Formula & Space group & Case & Theory & Remark & Surface energy σ [J m⁻²] \\
\hline
TiMo2(110) slab & I4/mmm & d_slab = 11.0 Å & DFT-r2SCAN & - & 2.61 \\
SrRhO6I(11-20) slab & P312 & d_slab = 10.4 Å & HISS+SOC & doubtful: it includes the strain energy of another functional's geometry & 1.55 \\
Cs2HgSnTe4(100) slab & I-42m & d_slab = 13.5 Å & DFT (LDA) & doubtful: it includes the strain energy of another functional's geometry & 0.26 \\
Mg3WRh4(100) slab & I4/mmm & d_slab = 4.3 Å & DFT-r2SCAN & - & 1.72 \\
Pt3Ni2Au(110) slab & P4/mmm & d_slab = 7.7 Å & DFT-PBEsol & - & 2.11 \\
ZrCoC(10-10) slab & P-62m & d_slab = 15.4 Å & DFT-r2SCAN & - & 2.29 \\
NpCuPO & P4/nmm & (100) surface, 3.7 Å film & r2SCAN+SOC & doubtful: it includes the strain energy of another functional's geometry & 0.94 \\
YAlC(110) slab & Cmcm & d_slab = 13.0 Å & DFT-r2SCAN & - & 2.17 \\